| crystal | space group | case | functional | remark | Eb(solute–vacancy), with Eb > 0 for attraction [eV] |
|---|---|---|---|---|---|
| niobium carbide NbC | Fm-3m, No. 225 | Ge diffusing by the vacancy mechanism, on the C sublattice, in a pair with one C vacancy | PBEsol on r2SCAN geometries | not checked against measurements; the ideal crystal is unstable in this method | -0.02 |
| palladium silicide Pd2Si | P-62m, No. 189 | Sc diffusing by the vacancy mechanism, on the Pd sublattice, in a pair with one Pd vacancy | optB86b-vdW on r2SCAN geometries | not checked against measurements | 0.16 |
| nickel silicide NiSi | Pnma, No. 62 | Rh diffusing by the vacancy mechanism, at a Ni lattice site with a paired Ni vacancy, cell axes ordered b < a < c | optB86b-vdW on r2SCAN geometries | not checked against measurements | 0.04 |
| PtAl2 intermetallic | Fm-3m, No. 225 | Nb diffusing by the vacancy mechanism, on the Al sublattice, in a pair with one Al vacancy | r²SCAN | not checked against measurements | 0.13 |
| Ni2Al3 intermetallic | P-3m1, No. 164 | Sb diffusing by the vacancy mechanism, on the Al sublattice, in a pair with one Al vacancy | RPBE on r2SCAN geometries | not checked against measurements; the host rearranges differently round the pair and the lone vacancy; in the lowest pair an atom of Ni has filled the Al vacancy and left its own site empty | 0.70 |
| molybdenum carbide MoC | P-6m2, No. 187 | Cr diffusing by the vacancy mechanism, on the Mo sublattice, in a pair with one Mo vacancy | PBEsol on r2SCAN geometries | not checked against measurements | 0.06 |
| titanium aluminum carbide Ti2AlC | P63/mmc, No. 194 | Cr diffusing by the vacancy mechanism, on the Al sublattice, in a pair with one Al vacancy | RPBE on r2SCAN geometries | not checked against measurements | 0.05 |
| molybdenum phosphide MoP | P-6m2, No. 187 | Mn diffusing by the vacancy mechanism, on the P sublattice, in a pair with one P vacancy | optB86b-vdW on r2SCAN geometries | not checked against measurements | 0.02 |
| OsAl | Pm-3m | Pt migration by the vacancy mechanism, on Os's site, paired with a vacancy of Os | r²SCAN | not checked against measurements | 0.20 |
| vanadium nitride VN | P-6m2, No. 187 | Mn diffusing by the vacancy mechanism, on the N sublattice, in a pair with one N vacancy | PBEsol on r2SCAN geometries | not checked against measurements | 0.45 |
| NbAl3 intermetallic | I4/mmm, No. 139 | Pd diffusing by the vacancy mechanism, on the Al sublattice, in a pair with one Al vacancy | RPBE on r2SCAN geometries | not checked against measurements | -0.22 |
| hafnium nitride HfN | Fm-3m, No. 225 | Os diffusing by the vacancy mechanism, on the Hf sublattice, in a pair with one Hf vacancy | r²SCAN | not checked against measurements | -0.02 |
| tantalum aluminum carbide Ta2AlC | P63/mmc, No. 194 | Ge diffusing by the vacancy mechanism, on the Al sublattice, in a pair with one Al vacancy | r²SCAN | not checked against measurements | 0.28 |
| TaSi2 | P6222 | V migration by the vacancy mechanism, on Ta's site, paired with a vacancy of Ta | r²SCAN | not checked against measurements | 0.08 |
| ZrSi2 | Cmcm | Rh migration by the vacancy mechanism, on Si's site, paired with a vacancy of Si, axes c < a < b | optB86b-vdW on r2SCAN geometries | not checked against measurements | -0.24 |
| TiB2 | P6/mmm | K migration by the vacancy mechanism, on Ti's site, paired with a vacancy of Ti | optB86b-vdW on r2SCAN geometries | not checked against measurements; may not be converged with the cell's size | -0.18 |
| titanium silicide TiSi | Pnma, No. 62 | Rh diffusing by the vacancy mechanism, on the Si site, paired with a V_Si, axes b < c < a | optB86b-vdW on r2SCAN geometries | not checked against measurements | 0.29 |
| zirconium carbide ZrC | Fm-3m, No. 225 | Zn diffusing by the vacancy mechanism, on the C sublattice, in a pair with one C vacancy | RPBE on r2SCAN geometries | not checked against measurements | 0.10 |
| RuTi intermetallic | Pm-3m, No. 221 | Hf diffusing by the vacancy mechanism, starting from Hf_Ru + V_Ru, lowest-energy pair with Hf moved to the Ti site | optB86b-vdW on r2SCAN geometries | not checked against measurements; a structure wasn't relaxed in its final electronic state; may not be converged with the cell's size; the host rearranges differently round the pair and the lone vacancy | 0.72 |
| IrAl intermetallic | Pm-3m, No. 221 | Mn diffusing by the vacancy mechanism, on the Ir sublattice, in a pair with one Ir vacancy | optB86b-vdW on r2SCAN geometries | not checked against measurements; may not be converged with the cell's size | -0.19 |
| titanium carbide TiC | Fm-3m, No. 225 | In diffusing by the vacancy mechanism, on the C sublattice, in a pair with one C vacancy | r²SCAN | not checked against measurements | 0.11 |
| ScAl intermetallic | Pm-3m, No. 221 | Pd diffusing by the vacancy mechanism, on the Al sublattice, in a pair with one Al vacancy | optB86b-vdW on r2SCAN geometries | not checked against measurements | 0.21 |
| CoSi2 | Fm-3m | Be migration by the vacancy mechanism, on Si's site, paired with a vacancy of Si | r²SCAN | not checked against measurements | 0.04 |
| Mo2C | Pbcn | La migration by the vacancy mechanism, on Mo's site, paired with a vacancy of Mo, axes a < c < b | optB86b-vdW on r2SCAN geometries | not checked against measurements | 2.91 |
| Ti2CN | I41/amd, No. 141 | Li diffusing by the vacancy mechanism, ordered-alloy cell, substitutional defect at Ti as a complex with a Ti monovacancy | optB86b-vdW on r2SCAN geometries | not checked against measurements | -0.12 |
| Ru2Al3 intermetallic | I4/mmm, No. 139 | Sc diffusing by the vacancy mechanism, on the Ru sublattice, in a pair with one Ru vacancy | PBEsol on r2SCAN geometries | not checked against measurements; a structure wasn't relaxed in its final electronic state | 0.35 |
| iridium oxide IrO2 | P42/mnm, No. 136 | Rh diffusing by the vacancy mechanism, on the Ir sublattice, in a pair with one Ir vacancy | r²SCAN | not checked against measurements | 0.01 |
| niobium silicide NbSi2 | P6222, No. 180 | Pd diffusing by the vacancy mechanism, on the Nb sublattice, in a pair with one Nb vacancy | r²SCAN | not checked against measurements | 0.29 |
| tungsten silicide WSi2 | I4/mmm, No. 139 | Zr diffusing by the vacancy mechanism, on the W sublattice, in a pair with one W vacancy | PBEsol on r2SCAN geometries | not checked against measurements; may not be converged with the cell's size | 0.07 |
| TiAl3 intermetallic | I4/mmm, No. 139 | Sb diffusing by the vacancy mechanism, on the Al sublattice, in a pair with one Al vacancy | PBEsol on r2SCAN geometries | not checked against measurements | 0.38 |
| vanadium aluminum carbide V2AlC | P63/mmc, No. 194 | Re diffusing by the vacancy mechanism, on the Al sublattice, in a pair with one Al vacancy | r²SCAN | not checked against measurements | -0.01 |
| titanium aluminum nitride Ti2AlN | P63/mmc, No. 194 | Zn diffusing by the vacancy mechanism, on the Al sublattice, in a pair with one Al vacancy | RPBE on r2SCAN geometries | not checked against measurements | -0.03 |